{"compound": "MgHgBe2Te4 (magnesium mercury beryllium telluride)", "space_group": "P3m1, #156", "system": "at the lattice parameters of CdHgBe2Te4", "method": "hybrid DFT (HSE06)", "theoretical lowest direct band-gap energy E_dir [eV]": 1.551}